Calculated properties

Formula  Space group  Theory  Vibrational Helmholtz free energy at 50 K [meV atom⁻¹]  Vibrational Helmholtz free energy at 100 K [meV atom⁻¹]  Vibrational Helmholtz free energy at 200 K [meV atom⁻¹]  Vibrational Helmholtz free energy at 298 K [meV atom⁻¹]  Vibrational Helmholtz free energy at 600 K [meV atom⁻¹]  Vibrational Helmholtz free energy at 1000 K [meV atom⁻¹]
VAs  Cmcm, #63  r²SCAN  38  36  22  -2  -117  -329